First-principles data

At the harmonic transition-state theory on RPBE//rev-vdW-DF2 level, the reaction cyclo[CH(O)CH2CH2CHCHCH2CH2CH]* → cyclo[CCH(O)CH2CH2CHCHCH2CH2]* + H* on Rh(100) shows a log₁₀ of the forward rate constant kf (s⁻¹) at 200 °C of 12.6, a log₁₀ of the forward rate constant kf (s⁻¹) at 300 °C of 12.7, a log₁₀ of the forward rate constant kf (s⁻¹) at 400 °C of 12.8 and a log10 of the reverse rate constant in s⁻¹ at 300 °C, per site at unit coverages of 6.7. At the harmonic transition-state theory on rev-vdW-DF2 level, the decomposition of WOF4* to WF4* + O* over silicon-terminated tetragonal WSi2(112) with preadsorbed hydrogen (7.2 atoms/nm²) (supercell area of 1.24 nm²) (remark: this method missed its lab check on clean surfaces' barriers; DFT didn't follow the whole path; may be too fast, as any rise to the separated fragments isn't counted) shows a log₁₀ of the forward rate constant kf (s⁻¹) at 200 °C of -1.0, a log₁₀ of the forward rate constant kf (s⁻¹) at 300 °C of 1.2, a log₁₀ of the forward rate constant kf (s⁻¹) at 400 °C of 2.7 and a log10 of the reactive uptake coefficient at 300 °C, excluding site blocking by the layer of -11.3.